We ran r2SCAN+rVV10 on initially bare α-Al2O3(0001), after replacing 5.1 O per nm² by S (1.37 nm² supercell) (remark: a rebuilt layer, which a real surface needn't reach) and found that its E_VBM − E_vac for the upper half of the slab is -6.38 eV and its CBM of the slab's upper half vs. vacuum is -3.69 eV.